ordered GeSe0.75Te0.25 (No. 6) by SCAN => calculated Eg (direct) 0.922 eV
Sr2PbTi3O9 (No. 123), at 8 GPa by DFT-r2SCAN => volume per atom 11.6 Å³ per atom